Calculated properties

At the ωB97M-V//ωB97X-D3(BJ) level, the gas-phase dissociative electron attachment e⁻ + GaMe(OiPr) → GaMe + OiPr⁻ (remark: not checked against measurements) shows a thermochemical threshold energy at 0 K of 0.54 eV.
According to ωB97M-V//ωB97X-D3(BJ), the gas-phase dissociative electron attachment e⁻ + ZrCl2(OMe)2 → ZrCl(OMe)2 + Cl⁻ (remark: not checked against measurements) has a thermochemical threshold energy at 0 K of 1.50 eV.
According to B2GP-PLYP-D3(BJ)//ωB97X-D3(BJ), the dissociation of an isolated TeO<sub>2</sub>Cl molecule into TeO<sub>2</sub> and Cl⁻ upon capture of a free electron (remark: not checked against measurements) has a thermochemical threshold energy at 0 K of -2.65 eV.
At the PBE0-D3(BJ)//ωB97X-D3(BJ) level, F⁻ formation from gaseous GeH<sub>3</sub>F by electron-induced ion-pair dissociation, leaving GeH<sub>3</sub>⁺ (remark: not checked against measurements) shows a thermochemical threshold energy at 0 K of 9.98 eV.
According to ωB97M-V//ωB97X-D3(BJ), the dissociative (e,2e) ionization of gas-phase MoCl(CO)<sub>3</sub> to CO⁺ and neutral MoCl(CO)<sub>2</sub> (remark: not checked against measurements; a ground state's spin is unsure) has a thermochemical threshold energy at 0 K of 15.89 eV.
According to PBE0-D3(BJ)//ωB97X-D3(BJ), Cl⁻ formation from gaseous SiHCl<sub>2</sub>Br by electron-induced ion-pair dissociation, leaving SiHClBr⁺ (remark: not checked against measurements) has a thermochemical threshold energy at 0 K of 8.84 eV.
At the r2SCAN-D4//ωB97X-D3(BJ) level, the gas-phase dissociative electron attachment e⁻ + Co(SiH3)(CO)4 → Co(CO)4 + SiH3⁻ (remark: not checked against measurements; the double hybrid and the other functionals disagree) shows a thermochemical threshold energy at 0 K of 1.23 eV.
According to CCSD(T)//ωB97X-D3(BJ), electron-impact cracking of Ru(CO)(PH<sub>3</sub>) gas to Ru(PH<sub>3</sub>)⁺ + CO + 2e⁻ (remark: not checked against measurements; a ground state's spin is unsure) has a thermochemical threshold energy at 0 K of 8.35 eV.
According to PBE0-D3(BJ)//ωB97X-D3(BJ), the gas-phase dipolar dissociation e⁻ + W(CO)<sub>3</sub>(NH<sub>3</sub>) → W(CO)<sub>2</sub>(NH<sub>3</sub>)⁻ + CO⁺ + e⁻ (remark: not checked against measurements) has a thermochemical threshold energy at 0 K of 16.23 eV.
At the B2GP-PLYP-D3(BJ)//ωB97X-D3(BJ) level, the dissociation of an isolated Si<sub>2</sub>H<sub>6</sub> molecule into Si<sub>2</sub>H<sub>5</sub> and H⁻ upon capture of a free electron (remark: not checked against measurements) shows a thermochemical threshold energy at 0 K of 3.18 eV.
At the PBE0-D3(BJ)//ωB97X-D3(BJ) level, the gas-phase EI fragmentation pathway GaCl<sub>2</sub>I + e⁻ → GaCl<sub>2</sub> + I⁺ + 2e⁻ (remark: not checked against measurements) shows a thermochemical threshold energy at 0 K of 13.26 eV.
According to r2SCAN-D4//ωB97X-D3(BJ), the reaction HSO<sub>2</sub>(g) + e⁻ → SO<sub>2</sub>⁺(g) + H(g) + 2e⁻ (remark: not checked against measurements) has a thermochemical threshold energy at 0 K of 13.03 eV.
According to B2GP-PLYP-D3(BJ)//ωB97X-D3(BJ), the gas-phase dissociative electron attachment e⁻ + SiHFClBr → SiHFBr + Cl⁻ (remark: not checked against measurements) has a thermochemical threshold energy at 0 K of 1.23 eV.
According to PBE0-D3(BJ)//ωB97X-D3(BJ), the electron-induced dipolar dissociation of gaseous NbO(OH)3 into NbO(OH)2⁺ and OH⁻ (remark: not checked against measurements) has a thermochemical threshold energy at 0 K of 11.04 eV.
At the ωB97M-V//ωB97X-D3(BJ) level, the gas-phase dissociative ionization e⁻ + GeEt3Cl → GeEt3 + Cl⁺ + 2 e⁻ (remark: not checked against measurements) shows a thermochemical threshold energy at 0 K of 17.53 eV.
According to PBE0-D3(BJ)//ωB97X-D3(BJ), the gas-phase dissociative electron attachment e⁻ + BMe2(NCO) → BMe2⁻ + NCO (remark: not checked against measurements) has a thermochemical threshold energy at 0 K of 5.90 eV.
According to ωB97M-V//ωB97X-D3(BJ), the gas-phase dissociative electron attachment e⁻ + Mo(CO)2(CNMe) → Mo(CO)2 + CNMe⁻ (as loosely held pieces) (CNMe: methyl isocyanide) (remark: not checked against measurements; a ground state's spin is unsure) has a thermochemical threshold energy at 0 K of 2.53 eV.
At the CCSD(T)//ωB97X-D3(BJ) level, the gas-phase EI fragmentation pathway GaHFCl + e⁻ → GaFCl + H⁺ + 2e⁻ (remark: not checked against measurements) shows a thermochemical threshold energy at 0 K of 16.99 eV.
At the r2SCAN-D4//ωB97X-D3(BJ) level, the gas-phase dissociative electron attachment e⁻ + Hmmp → CH3OCH2C(CH3)OH⁻ + CH3 (parent molecule: 1-methoxy-2-methyl-2-propanol) (remark: not checked against measurements) shows a thermochemical threshold energy at 0 K of 3.30 eV.
At the ωB97M-V//ωB97X-D3(BJ) level, gas-phase I⁺ formation via e⁻ + CI → C + I⁺ + 2e⁻ (remark: not checked against measurements) shows a thermochemical threshold energy at 0 K of 12.88 eV.
At the B2GP-PLYP-D3(BJ)//ωB97X-D3(BJ) level, the gas-phase dissociative ionization e⁻ + SiF3(O2CH) → SiF3 + O2CH⁺ (rearranged) + 2 e⁻ (remark: not checked against measurements) shows a thermochemical threshold energy at 0 K of 12.89 eV.
According to PBE0-D3(BJ)//ωB97X-D3(BJ), the dissociation of an isolated TiF(NH<sub>3</sub>) molecule into Ti(NH<sub>3</sub>) and F⁻ upon capture of a free electron (remark: not checked against measurements; a ground state's spin is unsure) has a thermochemical threshold energy at 0 K of 3.02 eV.
According to B2GP-PLYP-D3(BJ)//ωB97X-D3(BJ), the gas-phase dissociative electron attachment e⁻ + Me2NNH2 → CH3N(CH2)NH2 + H⁻ (parent molecule: 1,1-dimethylhydrazine) (remark: not checked against measurements) has a thermochemical threshold energy at 0 K of 3.34 eV.
According to r2SCAN-D4//ωB97X-D3(BJ), the gas-phase dissociative electron attachment e⁻ + Mn(EtCp) → Mn + EtCp⁻ (remark: not checked against measurements) has a thermochemical threshold energy at 0 K of 1.18 eV.
According to r2SCAN-D4//ωB97X-D3(BJ), the gas-phase dissociative electron attachment e⁻ + ZnCl(OMe) → ZnCl⁻ + OCH3 (remark: not checked against measurements) has a thermochemical threshold energy at 0 K of 1.22 eV.
At the B2GP-PLYP-D3(BJ)//ωB97X-D3(BJ) level, the gas-phase dissociative ionization e⁻ + TeMe(CF3) → Te(CF3) + CH3⁺ + 2 e⁻ (remark: not checked against measurements) shows a thermochemical threshold energy at 0 K of 12.05 eV.
At the PBE0-D3(BJ)//ωB97X-D3(BJ) level, the gas-phase dissociative electron attachment e⁻ + GeMe(NMe2) → GeMe + NMe2⁻ (remark: not checked against measurements) shows a thermochemical threshold energy at 0 K of 2.78 eV.
At the ωB97M-V//ωB97X-D3(BJ) level, the gas-phase ion-pair formation e⁻ + B(OEt)3 → B(OEt)2⁺ + OEt⁻ + e⁻ (remark: not checked against measurements) shows a thermochemical threshold energy at 0 K of 9.81 eV.
According to B2GP-PLYP-D3(BJ)//ωB97X-D3(BJ), the gas-phase ion-pair formation e⁻ + Ru(Me-amd)(CO)2 → Ru(CO)2⁺ + Me-amd⁻ + e⁻ (Me-amd: N,N'-dimethylacetamidinato) (remark: not checked against measurements) has a thermochemical threshold energy at 0 K of 10.07 eV.
According to B2GP-PLYP-D3(BJ)//ωB97X-D3(BJ), O atom elimination from IrO(OH)<sub>2</sub> upon gas-phase electron capture to leave the Ir(OH)<sub>2</sub>⁻ anion (remark: not checked against measurements) has a thermochemical threshold energy at 0 K of 3.09 eV.
At the PBE0-D3(BJ)//ωB97X-D3(BJ) level, the gas-phase dissociative ionization e⁻ + Ir(NMe2)3 → Ir(NMe2)2 + NMe2⁺ + 2 e⁻ (remark: not checked against measurements; a ground state's spin is unsure; the ion is taken intact, though it has a lower isomer) shows a thermochemical threshold energy at 0 K of 11.63 eV.
At the ωB97M-V//ωB97X-D3(BJ) level, the gas-phase dissociative electron attachment e⁻ + SiH2(NMe3) → SiH(NMe3)⁻ (as loosely held pieces) + H (remark: not checked against measurements; a ground state's spin is unsure) shows a thermochemical threshold energy at 0 K of 3.36 eV.